Calculated properties

At the PET-OMat-S (machine-learned potential) level, tetragonal Ga1 Pt1 (P4/mmm) shows a mean atomic volume of 15 Å3/atom.
According to PBE, D023 ZrAl3 (at 6 GPa) has a calculated Eg of 0.0 eV. As measured, ZrAl3 (tetragonal, I4/mmm) at ambient pressure has a band gap of 0 eV (a metal, no gap).